[PET-MAD-S 1.6 (machine-learned potential)] In5P2AsSb2 in No. 119: B0 = 54 GPa
[SevenNet-l3i5 (machine-learned potential)] AuMgF4 in No. 14: B0 = 65 GPa
[HSE06] LaCu2P2 in I4/mmm: B0 = 102 GPa
[PBEsol] MnCu2SiSe4 in No. 121: B0 = 72 GPa
[Stillinger-Weber (force field)] Zn2HgSSe2 in No. 8: B0 = 69 GPa
[LDA] In2TeS in Pmn21: B0 = 32 GPa
[PBEsol] CoFe3MnSc in No. 160: B0 = 163 GPa
[PBEsol] Lu3GeS2 in No. 164: B0 = 87 GPa
[PBEsol] ZnSnCaSb2 in No. 36: B0 = 43 GPa
[MACE-MPA-0 (machine-learned potential)] ScY7O4 in No. 5: B0 = 84 GPa
[PBEsol] CuMoNbTi in No. 216: B0 = 185 GPa
[SG4] NiRu2 in P-3m1: B0 = 289 GPa
[HSE06] V6IrAu in Pm-3: B0 = 235 GPa
[PET-OMAD-S (machine-learned potential)] ordered Si0.75Ge0.25O2 in No. 5: B0 = 14 GPa
[PBEsol] K3TlBr4 in Pm-3m: B0 = 17 GPa
[PET-MAD-S 1.6 (machine-learned potential)] BiSrCdAsO6 in No. 146: B0 = 141 GPa
[MACE-MPA-0 (machine-learned potential)] SnAg2Sb in No. 160: B0 = 49 GPa
[PET-OMat-S (machine-learned potential)] TlKGeCl6 in No. 216: B0 = 11 GPa
[PBEsol] MgHgC4N4S4 in I-4: B0 = 5 GPa
[PET-OMat-S (machine-learned potential)] CuLiS in No. 216: B0 = 75 GPa
[PBEsol] HgIn2Te2 in No. 11: B0 = 36 GPa
[PBEsol] Zn2Hg5S7 in No. 119: B0 = 65 GPa
[PBEsol] TaNaO2 in No. 194: B0 = 165 GPa
[PBEsol] Y3CuPbS7 in P63: B0 = 62 GPa